Computed values

At the WC level, Fe2Ni7 intermetallic [P-31m, No. 162] shows a density of states within about 0.2 eV of the Fermi level of 0.992 states/eV per atom, a spin polarisation near the Fermi level of -67.28 % and a largest spin moment on one atom of 2.634 μB. At the MACE-MPA-0 (machine-learned potential) level, Ir2Rh3Co5 intermetallic [P3m1, No. 156] shows an energy of formation of 0.07 eV per atom. At the HSE12 level, the (110) surface of CsIF [I4/mmm] (9.3 Å film) shows an ionization potential of 6.17 eV. At the PBEsol level, the (010) surface of hafnium copper germanide Hf2CuGe [P21/m, No. 11] (11.2 Å thick) shows a mean distance to the nearest neighbour of 2.536 Å, a distance between the film's outermost nuclei of 9.747 Å and a shortest distance between two atoms of 2.393 Å. At the r²SCAN level, P at the O position (P(O)) in a sheet of H1 I1 O1 Pb1 (25% P substitution) (remark: doubtful) shows a net spin moment of the cell of 0.167 μB and a largest spin moment on one atom of 0.034 μB. At the PBEsol level, Ni at the In position (Ni(In)) in indium niobium oxide InNbO4 [P2/c, No. 13] (1 out of 4) shows a net spin moment of the cell of 1 μB and a largest spin moment on one atom of 0.750 μB. According to HSE06, the (100) surface of barium manganese rhodium phosphide BaMnRhP2 [I-4m2, No. 119] (5.9 Å thick) has a calculated band gap of 0.00 eV. At the r2SCAN+SOC level, In at the Al position (In(Al)) (site 3 of 3) in Ba2Ag3Al4Sn intermetallic [C222, No. 21] (1 out of 12) shows a density of states within about 0.4 eV of the Fermi level of 0.488 states/eV per atom.